{"formula": "amorphous phase of In-Ga-Zn-O with 1:3:6 cation stoichiometry", "case": "In atom (with a share of the trapped electrons; neighbours O at 2.09, 2.29, 2.37 and 2.52 Å; nearest metal Zn at 2.97 Å; 1.81 Å from the defect) at an O vacancy (charge 0; the missing O was bonded to 2 In, 1 Ga and 1 Zn; nearest metals Zn at 1.8 Å, In at 1.8 Å, Ga at 2.3 Å, In at 2.6 Å and Zn at 3.3 Å)", "xc": "HSE06 ΔSCF on r²SCAN geometries", "remark": "not checked against measurements; a learned potential made the glass; it may ionize in a larger cell", "In 3d XPS binding energy shift vs. the mean over In atoms in the defect-free film [eV]": -0.88}
{"formula": "In-Zn-O in the amorphous phase (In:Zn at. ratio 1:1)", "case": "metal with a share of the trapped electrons at an O vacancy (charge 0)", "xc": "r²SCAN ΔSCF", "remark": "not checked against measurements; a learned potential made the glass; some sites may ionize in a larger cell; some sites aren't minima in HSE06; some sites include a lasting rearrangement of the glass", "mean In 3d core-level binding-energy shift over the 4 sites bonded to 5 O (relative to the In mean in the defect-free film) [eV]": -0.16, "Zn 2p BE shift vs. the defect-free film's Zn mean (average of 8 Zn sites) [eV]": 0.16, "minimum Zn 2p core-level binding-energy shift over 8 Zn sites (relative to the Zn mean in the defect-free film) [eV]": -0.12, "Zn 2p core-level binding energy shift relative to the Zn average in the defect-free film (maximum over 8 sites where the atom is Zn) [eV]": 0.46, "intersite spread in the chemical shift of the Zn 2p photoelectron binding energy (1σ, restricted to the 8 sites where that atom is Zn) [eV]": 0.22}
{"formula": "amorphous phase of In-Ga-Zn-O with 1:3:2 cation stoichiometry", "case": "In atom (with a share of the trapped electrons; neighbours O at 2.10, 2.22, 2.30 and 2.49 Å; nearest metal Ga at 2.65 Å; 3.44 Å from the defect) at interstitial H (charge -1; as a hydroxyl; nearest metals Ga at 2.4 Å, Zn at 2.5 Å, Zn at 2.5 Å, Zn at 2.7 Å and Ga at 2.7 Å)", "xc": "r²SCAN ΔSCF", "remark": "not checked against measurements; a learned potential made the glass; metals trap two of the electrons, and in HSE06 such forms are almost never as stable as charge +1; includes a lasting rearrangement of the glass; without the cell's charged background, about 0.2 eV higher per unit of positive charge", "In 3d XPS binding energy shift vs. the mean over In atoms in the defect-free film [eV]": -0.36}
{"formula": "In-Ga-O in the amorphous phase (In:Ga at. ratio 1:1)", "case": "In atom (neighbours O at 2.00, 2.02, 2.10 and 2.14 Å; nearest metal In at 3.19 Å), pristine, quenched model 4", "xc": "LAK ΔSCF on r²SCAN geometries", "remark": "not checked against measurements; a learned potential made the glass", "In 3d XPS binding energy shift vs. the mean over In atoms in the defect-free film [eV]": -0.48}
{"formula": "amorphous InGaZnO4", "case": "metal with a share of the trapped electrons at interstitial H (charge -1; with two electrons trapped on metals)", "xc": "HSE06 ΔSCF on r²SCAN geometries", "remark": "not checked against measurements; a learned potential made the glass; without the cell's charged background, about 0.2 eV higher per unit of positive charge; some sites may ionize in a larger cell; some sites aren't minima in HSE06; most sites include a lasting rearrangement of the glass; most sites are probably less stable than at charge +1", "In 3d BE shift vs. the defect-free film's In mean (average of 67 In sites) [eV]": -0.54, "minimum In 3d core-level binding-energy shift over 67 In sites (relative to the In mean in the defect-free film) [eV]": -1.40, "In 3d core-level binding energy shift relative to the In average in the defect-free film (maximum over 67 sites where the atom is In) [eV]": 0.36, "mean In 3d core-level binding-energy shift over the 3 sites bonded to 2 O (relative to the In mean in the defect-free film) [eV]": -0.51, "mean In 3d core-level binding-energy shift over the 18 sites bonded to 3 O (relative to the In mean in the defect-free film) [eV]": -0.39, "mean In 3d core-level binding-energy shift over the 32 sites bonded to 4 O (relative to the In mean in the defect-free film) [eV]": -0.61}
{"formula": "amorphous In-Ga-Zn oxide (In:Ga:Zn = 2:1:1)", "case": "In atom (neighbours O at 2.07, 2.08, 2.12, 2.21, 2.29 and 2.41 Å; nearest metal In at 3.18 Å), defect-free, quenched sample 5", "xc": "r²SCAN ΔSCF", "remark": "not checked against measurements; a learned potential made the glass", "In 3d XPS binding energy shift vs. the mean over In atoms in the defect-free film [eV]": -0.21}
{"formula": "amorphous phase of In-Ga-Zn-O with 5:1:3 cation stoichiometry", "case": "In atom (with a share of the trapped electrons; neighbours O at 2.22, 2.27, 2.29, 2.31 and 2.31 Å; nearest metal Zn at 2.68 Å; 4.77 Å from the defect) at interstitial H (charge -1; as a hydroxyl; nearest metals Zn at 2.4 Å, Zn at 2.4 Å, In at 2.7 Å, In at 2.7 Å and Ga at 2.7 Å)", "xc": "HSE06 ΔSCF on r²SCAN geometries", "remark": "not checked against measurements; a learned potential made the glass; it may ionize in a larger cell; metals trap two of the electrons, and in HSE06 such forms are almost never as stable as charge +1; without the cell's charged background, about 0.2 eV higher per unit of positive charge", "In 3d XPS binding energy shift vs. the mean over In atoms in the defect-free film [eV]": -0.55}
{"formula": "amorphous In-Zn oxide (In:Zn = 1:3)", "case": "In atom (with a share of the trapped electrons; neighbours O at 2.08, 2.16 and 2.20 Å; nearest metal Zn at 2.57 Å; 4.0 Å from the defect) at interstitial H (charge -1; as a hydroxyl; nearest metals Zn at 2.2 Å, Zn at 2.3 Å, Zn at 2.4 Å, Zn at 2.6 Å and In at 2.8 Å)", "xc": "r²SCAN ΔSCF", "remark": "not checked against measurements; a learned potential made the glass; it may ionize in a larger cell; metals trap two of the electrons, and in HSE06 such forms are almost never as stable as charge +1; without the cell's charged background, about 0.2 eV higher per unit of positive charge", "In 3d XPS binding energy shift vs. the mean over In atoms in the defect-free film [eV]": -0.48}
{"formula": "In-Zn-O in the amorphous phase (In:Zn at. ratio 5:1)", "case": "In atom (with a share of the trapped electrons; neighbours O at 2.13, 2.23 and 2.39 Å; nearest metal In at 2.99 Å; 3.69 Å from the defect) at interstitial H (charge -1; as a hydroxyl; nearest metals Zn at 2.1 Å, In at 2.5 Å, In at 2.5 Å, In at 2.6 Å and In at 3.2 Å)", "xc": "HSE06 ΔSCF on r²SCAN geometries", "remark": "not checked against measurements; a learned potential made the glass; it may ionize in a larger cell; metals trap two of the electrons, and in HSE06 such forms are almost never as stable as charge +1; without the cell's charged background, about 0.2 eV higher per unit of positive charge", "In 3d XPS binding energy shift vs. the mean over In atoms in the defect-free film [eV]": -0.19}
{"formula": "In2O3 in the amorphous phase", "case": "In atom (neighbours O at 2.08, 2.11, 2.11, 2.15 and 2.21 Å; nearest metal In at 3.12 Å; 2.4 Å from the defect) at interstitial H (charge +1; as a hydroxyl; nearest metals In at 2.4 Å, In at 2.4 Å, In at 2.8 Å, In at 2.9 Å and In at 3.3 Å)", "xc": "LAK ΔSCF on r²SCAN geometries", "remark": "not checked against measurements; a learned potential made the glass; without the cell's charged background, about 0.2 eV higher per unit of positive charge", "In 3d XPS binding energy shift vs. the mean over In atoms in the defect-free film [eV]": 0.09}
{"formula": "amorphous phase of In-Ga-Zn-O with 4:2:3 cation stoichiometry", "case": "In atom (neighbours O at 2.14, 2.16, 2.16, 2.27 and 2.34 Å; H at 1.99 Å; nearest metal Ga at 3.12 Å; 1.99 Å from the defect) at an O vacancy holding one H (charge +1; as H on metal; the missing O was bonded to 3 In; nearest metals In at 2.1 Å, In at 2.2 Å, In at 2.4 Å, In at 3.1 Å and In at 3.2 Å)", "xc": "r²SCAN ΔSCF", "remark": "not checked against measurements; a learned potential made the glass; without the cell's charged background, about 0.2 eV higher per unit of positive charge", "In 3d XPS binding energy shift vs. the mean over In atoms in the defect-free film [eV]": 0.24}
{"formula": "amorphous HfO2 on amorphous In3GaZn2O8", "case": "In atom (bonded to 6 O at 2.16 to 2.29 Å; 1.8 Å into the amorphous In3GaZn2O8 from the interface) in a stack", "xc": "HSE06 ΔSCF", "remark": "atoms' shifts narrowly missed their lab check; one small model of the interface", "In 3d BE shift (reference: mean peak position inside the amorphous In3GaZn2O8 film) [eV]": 0.29}
{"formula": "amorphous phase of In-Ga-Zn-O with 3:1:1 cation stoichiometry", "case": "In atom (with a share of the trapped electrons; neighbours O at 2.15, 2.16, 2.20, 2.22 and 2.35 Å; nearest metal Ga at 2.96 Å; 1.93 Å from the defect) at an O vacancy (charge 0; the missing O was bonded to 2 In and 1 Ga; nearest metals Ga at 1.6 Å, In at 1.9 Å, In at 2.6 Å, In at 3.5 Å and In at 3.7 Å)", "xc": "HSE06 ΔSCF on r²SCAN geometries", "remark": "not checked against measurements; a learned potential made the glass; it may ionize in a larger cell", "In 3d XPS binding energy shift vs. the mean over In atoms in the defect-free film [eV]": -0.71}
{"formula": "amorphous phase of In-Ga-Zn-O with 3:2:1 cation stoichiometry", "case": "In atom (with a share of the trapped electrons; neighbours O at 2.04, 2.18, 2.19 and 2.50 Å; nearest metal Ga at 2.94 Å; 4.62 Å from the defect) at an O vacancy holding one H (charge -1; as H on metal; the missing O was bonded to 2 In and 2 Ga; nearest metals In at 2.0 Å, In at 2.3 Å, Ga at 2.3 Å, Ga at 2.3 Å and In at 2.9 Å)", "xc": "HSE06 ΔSCF on r²SCAN geometries", "remark": "not checked against measurements; a learned potential made the glass; it may ionize in a larger cell; metals trap two of the electrons, and in HSE06 such forms are almost never as stable as charge +1; without the cell's charged background, about 0.2 eV higher per unit of positive charge", "In 3d XPS binding energy shift vs. the mean over In atoms in the defect-free film [eV]": -1.05}
{"formula": "amorphous phase of In-Ga-Zn-O with 1:1:2 cation stoichiometry", "case": "In atom (with a share of the trapped electrons; neighbours O at 2.12, 2.35 and 2.44 Å; nearest metal Zn at 2.85 Å; 2.89 Å from the defect) at interstitial H (charge -1; as a hydroxyl; nearest metals Zn at 2.3 Å, Zn at 2.5 Å, Zn at 2.6 Å, In at 2.9 Å and Zn at 2.9 Å)", "xc": "HSE06 ΔSCF on r²SCAN geometries", "remark": "not checked against measurements; a learned potential made the glass; it may ionize in a larger cell; metals trap two of the electrons, and in HSE06 such forms are almost never as stable as charge +1; includes a lasting rearrangement of the glass; without the cell's charged background, about 0.2 eV higher per unit of positive charge", "In 3d XPS binding energy shift vs. the mean over In atoms in the defect-free film [eV]": -0.70}
{"formula": "cubic InP", "sg": "F-43m, cubic", "case": "vacancy-H pair (V_In–H_i), charge -2, atom: In with 4 P at 2.52 to 2.60 Å, 4.1 Å from the defect", "xc": "r²SCAN ΔSCF", "remark": "such values missed their lab check, which had only other elements; one k-point can split like atoms by about 0.3 eV", "binding-energy shift of the In 3d photoemission peak from its position in the defect-free material [eV]": -0.64, "In 3d BE shift due to initial-state effects, relative to the perfect lattice [eV]": -0.63, "screening contribution to the In 3d binding-energy shift with respect to the pristine crystal [eV]": -0.01}